- AlP (F-43m) with Mg on 6.25% of the Al sites (1.5×10²¹ cm⁻³), periodic array of neutral dopants, at the undoped r2SCAN lattice, no spin-orbit coupling: TASK on r2SCAN geometries (remark: the same calculation in HSE06 missed its lab check) calculated change in the band gap on doping (between the host-like band edges) -0.027 eV
- heavily doped AlAs (F-43m) with 3.12% substitution of Al by Be ([Be] = 6.8×10²⁰ cm⁻³), periodic array of neutral dopants, at the undoped r2SCAN lattice, no spin-orbit coupling: r2SCAN (remark: the same calculation in HSE06 missed its lab check) calculated change in the band gap on doping (between the host-like band edges) -0.016 eV
- GaN (space group P63mc) with 1.39% Al occupancy of the Ga sites (6.1×10²⁰ Al atoms per cm³), periodic array of neutral dopants, at the undoped r2SCAN lattice, no spin-orbit coupling: TASK on r2SCAN geometries (remark: the same calculation in HSE06 missed its lab check) calculated change in the band gap on doping (between the host-like band edges) 0.025 eV
- bulk AlP (F-43m) in which Si substitutes for 6.25% of the Al (N_Si = 1.5×10²¹ cm⁻³), periodic array of neutral dopants, at the undoped r2SCAN lattice, no spin-orbit coupling: r2SCAN (remark: the same calculation in HSE06 missed its lab check) calculated change in the band gap on doping (between the host-like band edges) -0.034 eV
- MgZnO2 (Pmc2₁) with 12.5% In substitution for Zn (2.6×10²¹ cm⁻³), ordered alloy, periodic array of neutral dopants, at the undoped r2SCAN lattice, no spin-orbit coupling: HSE06 on r2SCAN geometries (remark: this method missed its lab check) calculated change in the band gap on doping (between the host-like band edges) -0.546 eV
- InP (F-43m) with As on 3.12% of the P sites (6.1×10²⁰ cm⁻³), periodic array of neutral dopants, at the undoped r2SCAN+rVV10 lattice, no spin-orbit coupling: HSE06 on r2SCAN geometries (remark: this method missed its lab check) calculated change in the band gap on doping (between the host-like band edges) -0.017 eV
- wurtzite CdS (P63mc) with Br on 6.25% of the S sites (1.2×10²¹ cm⁻³), periodic array of neutral dopants, at the undoped r2SCAN+rVV10 lattice, no spin-orbit coupling: HSE06 on r2SCAN geometries (remark: this method missed its lab check) calculated change in the band gap on doping (between the host-like band edges) -0.176 eV
- GaAlAs2:Zn (P-4m2, 12.5% of Al sites, [Zn] = 1.4×10²¹ cm⁻³), ordered alloy, periodic array of neutral dopants, at the undoped r2SCAN lattice, no spin-orbit coupling: TASK on r2SCAN geometries (remark: the same calculation in HSE06 missed its lab check) calculated change in the band gap on doping (between the host-like band edges) -0.092 eV
- InAs (F-43m) with Mn on 3.12% of the In sites (5.6×10²⁰ cm⁻³), periodic array of neutral dopants, at the undoped r2SCAN+rVV10 lattice, no spin-orbit coupling: TASK on r2SCAN geometries (remark: the same calculation in HSE06 missed its lab check) calculated change in the band gap on doping (between the host-like band edges) 0.044 eV
- In2O3 (Ia-3) with Nb on 1.56% of the In sites (4.8×10²⁰ cm⁻³), periodic array of neutral dopants, site beside 6 O, at the undoped r2SCAN lattice, site symmetry 2, no spin-orbit coupling: r2SCAN (remark: the same calculation in HSE06 missed its lab check) calculated change in the band gap on doping (between the host-like band edges) 0.031 eV
- Ce-doped α-Ga2O3 (R-3c) with 3.12% of the Ga sites substituted (1.3×10²¹ cm⁻³), periodic array of neutral dopants, at the undoped r2SCAN lattice, no spin-orbit coupling: TASK on r2SCAN geometries (remark: the same calculation in HSE06 missed its lab check; dopant states pin the Fermi level, so the carrier count is an estimate) calculated change in the band gap on doping (between the host-like band edges) 0.153 eV
- MgZnO2 (Pmc2₁) with 3.12% Si on the Zn site, 6.6×10²⁰ Si atoms/cm³, ordered alloy, periodic array of neutral dopants, at the undoped r2SCAN lattice, no spin-orbit coupling: TASK on r2SCAN geometries (remark: the same calculation in HSE06 missed its lab check) calculated change in the band gap on doping (between the host-like band edges) -0.165 eV
- Zn2SnO4 (P4122) with W replacing 6.25% of the Zn atoms, i.e. 1.5×10²¹ W atoms per cm³, periodic array of neutral dopants, site beside 6 O, at the undoped r2SCAN lattice, site symmetry 2, no spin-orbit coupling: HSE06 on r2SCAN geometries (remark: this method missed its lab check) calculated change in the band gap on doping (between the host-like band edges) -0.057 eV
- F-doped rutile GeO2 (P42/mnm) with 1.04% of the O sites substituted (7.5×10²⁰ cm⁻³), periodic array of neutral dopants, at the undoped r2SCAN lattice, no spin-orbit coupling: r2SCAN (remark: the same calculation in HSE06 missed its lab check) calculated change in the band gap on doping (between the host-like band edges) -0.040 eV
- In2O3 (Ia-3) with Se on 1.04% of the O sites (4.8×10²⁰ cm⁻³), periodic array of neutral dopants, at the undoped r2SCAN lattice, no spin-orbit coupling: TASK on r2SCAN geometries (remark: the same calculation in HSE06 missed its lab check; other states lie between the host-like edges) calculated change in the band gap on doping (between the host-like band edges) 0.044 eV
- Al-doped α-Ga2O3 (R-3c) with 6.25% of the Ga sites substituted (2.6×10²¹ cm⁻³), periodic array of neutral dopants, at the undoped r2SCAN lattice, no spin-orbit coupling: TASK on r2SCAN geometries (remark: the same calculation in HSE06 missed its lab check) calculated change in the band gap on doping (between the host-like band edges) 0.074 eV
- heavily doped InSb (F-43m) with 3.12% substitution of In by Si ([Si] = 4.5×10²⁰ cm⁻³), periodic array of neutral dopants, at the undoped r2SCAN+rVV10 lattice, no spin-orbit coupling: LAK on r2SCAN geometries (remark: the same calculation in HSE06 missed its lab check) calculated change in the band gap on doping (between the host-like band edges) -0.124 eV
- hexagonal 2H-WSe2 (P63/mmc) with W sites 4.17% occupied by V (6.7×10²⁰ dopants/cm³), bulk layered crystal, periodic array of neutral dopants, at the undoped r2SCAN+rVV10 lattice, no spin-orbit coupling: LAK on r2SCAN+rVV10 geometries (remark: the same calculation in HSE06 missed its lab check) calculated change in the band gap on doping (between the host-like band edges) -0.058 eV
- Sb-doped diamond (Fd-3m) with [Sb] = 5.5×10²¹ cm⁻³ (3.12 at.% on C sites), periodic array of neutral dopants, at the undoped r2SCAN lattice, no spin-orbit coupling: TASK on r2SCAN geometries (remark: the same calculation in HSE06 missed its lab check) calculated change in the band gap on doping (between the host-like band edges) -0.538 eV
- Br_S-doped cubic ZnS (F-43m) at 3.12% S-site occupancy (8.0×10^20 cm^-3), periodic array of neutral dopants, at the undoped r2SCAN lattice, no spin-orbit coupling: HSE06 on r2SCAN geometries (remark: this method missed its lab check) calculated change in the band gap on doping (between the host-like band edges) -0.086 eV
- bulk BP (F-43m) in which O substitutes for 3.12% of the P (N_O = 1.3×10²¹ cm⁻³), periodic array of neutral dopants, at the undoped r2SCAN lattice, site symmetry 3m, no spin-orbit coupling: HSE06 on r2SCAN geometries (remark: not checked against measurements; other states lie between the host-like edges) calculated change in the band gap on doping (between the host-like band edges) 0.190 eV, calculated gap between the doped cell's filled and empty bands (at the sampled k-points) 0.950 eV
- AlN (P63mc) with B on 2.78% of the Al sites (1.3×10²¹ cm⁻³), periodic array of neutral dopants, at the undoped r2SCAN lattice, no spin-orbit coupling: TASK on r2SCAN geometries (remark: the same calculation in HSE06 missed its lab check) calculated change in the band gap on doping (between the host-like band edges) -0.156 eV
- Zr-substituted GaN (P63mc, Ga-site dopant fraction 6.25%, dopant concentration 2.7×10²¹ cm⁻³), periodic array of neutral dopants, at the undoped r2SCAN lattice, no spin-orbit coupling: r2SCAN (remark: the same calculation in HSE06 missed its lab check; dopant states pin the Fermi level, so the carrier count is an estimate) calculated change in the band gap on doping (between the host-like band edges) 0.094 eV
- anatase TiO2 (I41/amd) with Si on 3.12% of the Ti sites (9.1×10²⁰ cm⁻³), periodic array of neutral dopants, at the undoped r2SCAN lattice, no spin-orbit coupling: LAK on r2SCAN geometries (remark: the same calculation in HSE06 missed its lab check; other states lie between the host-like edges) calculated change in the band gap on doping (between the host-like band edges) 0.011 eV